Computed values

Q: What does Boltzmann equation in PET-MAD, on a structure that the potential relaxed and DFT didn't give for Tl2Pb4Mg3Ge4S16 (I-42d, tetragonal) (temperature: 300)?
A: The proportion of lattice thermal conductivity due to interband phonon tunnelling at room temperature (Boltzmann transport, machine-learned interatomic potential) is 58.68 %, the τ_4ph⁻¹/τ_tot⁻¹ for heat-carrying phonons at room temperature (machine-learned potential, Boltzmann equation) is 14.7 %, the phonon mean free path at which the normalized cumulative κ_L reaches 0.5 (BTE with an MLFF, T = 300 K) is 26.3 nm, the aa component of the lattice thermal conductivity tensor at room temperature (phonon Boltzmann equation, ML interatomic potential) is 0.38 W/mK, the κ_ph,b (300 K, MLIP + BTE) is 0.38 W/mK and the κ_L along c at room temperature (MLIP-BTE) is 0.41 W/mK.